Simulation summary

amorphous Al2O3 with 7.2 F per nm², reaction MoOCl4 → MoOCl3* + Cl*, 1.11 nm² cell, gas at 10 Pa by transition-state theory on optB88-vdW//r²SCAN+rVV10 (remark: r2SCAN+rVV10 missed its lab check on sticking probabilities; includes a rearrangement of the surface; one patch of a glass that a learned potential made; the slab has a lower form; with estimated vibrations) -> log10 of the rate constant of the reaction from the adsorbed state in s⁻¹ (250 °C) 5.9
a-Si$_{3}$N$_{4}$ with an areal density of 4.3 per nm² for NH$_{2}$ and 4.3 per nm² for NH, reaction Mo(CO)6 → Mo(CO)5* + CO at a full inhibitor layer of HCOOH (bound by HCOOH + NH2* → CHO2* + NH3; 4.3 per nm²), surface cell area 1.16 nm², p = 10 Pa by transition-state theory on optB88-vdW//r²SCAN+rVV10 (remark: not checked against measurements; an unconfirmed saddle; its edge-sharing tetrahedra may be unusually reactive; one patch of a glass that a learned potential made; the slab has a lower form; with estimated vibrations) -> log10 of the rate constant of the reaction from the adsorbed state in s⁻¹ (250 °C) 0.1